According to r2SCAN+rVV10, hexagonal NbAu2(11-20)/tetragonal AgIn5Se8(001) (remark: this method failed a lab check: work of separation) has a work of separation per unit area of 1.48 J/m^2. According to r2SCAN+rVV10, trigonal PtTe2(0001)/orthorhombic AlGaN2(010) [wurtzite (10-10)] has a shortest interfacial contact distance of 2.85 Å and an interfacial dipole energy of -0.424 eV. According to r2SCAN+rVV10 with HSE06 band edges, the cubic PbF2(110)/cubic AlSb(110) heterointerface has a VBO (PbF2 relative to AlSb) of -3.27 eV and a CBO (PbF2 relative to AlSb) of 0.606 eV. At the r2SCAN+rVV10 level, P63/mmc Ti3Al(0001) on P-6m2 WC(11-20) shows a work of separation per unit area of 5.86 J/m^2, a shortest interfacial contact distance of 2.21 Å and a work function difference (Ti3Al minus WC) of -0.446 eV. At the r2SCAN+rVV10 level, monoclinic Hf2Te(001)/cubic LaRu2(110) shows a work of separation per unit area of 2.91 J/m^2, a shortest interfacial contact distance of 2.51 Å and a work function difference (Hf2Te minus LaRu2) of -0.190 eV. At the r2SCAN+rVV10 with HSE06 band edges level, PtSSe on Mo0.25W0.75S2 shows a CBO (PtSSe relative to Mo0.25W0.75S2) of -0.0170 eV. According to r2SCAN+rVV10, hexagonal TaSi2(0001)/hexagonal Be(0001) has a work of separation per unit area of 3.14 J/m^2, a shortest interfacial contact distance of 2.25 Å and a work function difference (TaSi2 minus Be) of -1.15 eV. At the r2SCAN+rVV10 level, Fm-3m Al(111) on P6422 TaSi2(10-10), fit 2 shows a work of separation per unit area of 2.73 J/m^2, a shortest interfacial contact distance of 2.50 Å and a work function difference (Al minus TaSi2) of 0.218 eV.